Simulation summary

cubic ReO3, neutral rhenium vacancy defect, supercell size: 32 atoms by DFT (LDA) (remark: doubtful) => DOS near E_F (about ±0.4 eV) 0.302 states/eV per atom
Li3N-type Na3N by DFT (r2SCAN) => DOS near E_F (about ±0.4 eV) 0.109 states/eV per atom
orthorhombic RuCu2Al6 (No. 65), substitutional lead on the aluminum site (next to 2 Cu and 2 Ru), 8.33% Pb doping by DFT (PBE) => DOS near E_F (about ±0.4 eV) 0.461 states/eV per atom
NbWS2Se2 (Pm), P substituting for S (site 1 of 4), 25% P by rVV10 (remark: doubtful: the cells may differ in a second way, such as a distortion that only some of them made, so their differences needn't come from the stated change) => DOS near E_F (about ±0.4 eV) 0.525 states/eV per atom
trigonal CaZn2Sb2 (No. 164), substitutional indium on the zinc site, 1-in-12 replacement by DFT (r2SCAN) => DOS near E_F (about ±0.4 eV) 0.118 states/eV per atom
Co3PtGeSi3 (R3), Ga substituting for Co, 8.33% Ga by DFT (PBE) => DOS near E_F (about ±0.4 eV) 0.458 states/eV per atom
trigonal SnGeSi (No. 156), substitutional thallium on the tin site (next to 4 Ge), 1-in-8 replacement by DFT (r2SCAN) => DOS near E_F (about ±0.4 eV) 0.124 states/eV per atom
hexagonal TaSiC2 (No. 186), substitutional arsenic on the carbon site (next to 3 Si and 1 Ta), 1-in-16 replacement by DFT (PBEsol) => DOS near E_F (about ±0.4 eV) 0.344 states/eV per atom